First-principles data

Crystal, Case, Theory, Remark, "Eth (thermochemical, 0 K) [eV]"
HfF4⁺ + PH3 + 2e⁻ channel in electron ionization of gas-phase HfF4(PH3), -, CCSD(T)//ωB97X-D3(BJ), not checked against measurements, 14.74
the gas-phase dissociative electron attachment e⁻ + Zr(NMe2)(OH)3 → Zr(NMe2)(OH)2 + OH⁻, -, CCSD(T)//ωB97X-D3(BJ), not checked against measurements, 3.58
the gas-phase dissociative electron attachment e⁻ + Cr(CO)5(NH3) → Cr(CO)5⁻ + NH3, -, ωB97M-V//ωB97X-D3(BJ), not checked against measurements, -0.75
gas-phase dissociative ionization e⁻ + Mg(OH)(acac) → Mg(acac) + OH⁺ + 2 e⁻, acac: acetylacetonato, ωB97M-V//ωB97X-D3(BJ), not checked against measurements, 17.95
the gas-phase ion-pair formation e⁻ + HfF2(NMe2) → HfF2⁻ + NMe2⁺ (rearranged) + e⁻, -, CCSD(T)//ωB97X-D3(BJ), not checked against measurements, 8.78
gas-phase dissociative ionization e⁻ + AsMe2(NEt2) → AsMe(NEt2) + CH3⁺ + 2 e⁻, -, B2GP-PLYP-D3(BJ)//ωB97X-D3(BJ), not checked against measurements, 12.27
gas-phase ion-pair dissociation e⁻ + SnF4(C2H4) → SnF3(C2H4)⁺ + F⁻ + e⁻, -, CCSD(T)//ωB97X-D3(BJ), not checked against measurements, 9.41
the gas-phase dissociative electron attachment e⁻ + ZrCl2(OiPr) → ZrCl(OiPr)⁻ + Cl, -, CCSD(T)//ωB97X-D3(BJ), not checked against measurements, 4.24
gas-phase ion-pair formation e⁻ + Si(CH2SiMe3)Cl3 → SiCl3⁻ + CH2SiMe3⁺ (rearranged) + e⁻, -, CCSD(T)//ωB97X-D3(BJ), not checked against measurements, 7.71
gas-phase dissociative ionization e⁻ + MoCp(NO) → MoCp⁺ + NO + 2 e⁻, -, CCSD(T)//ωB97X-D3(BJ), not checked against measurements; some of this molecule's thresholds have a large triples correction; a ground state's spin is unsure, 9.34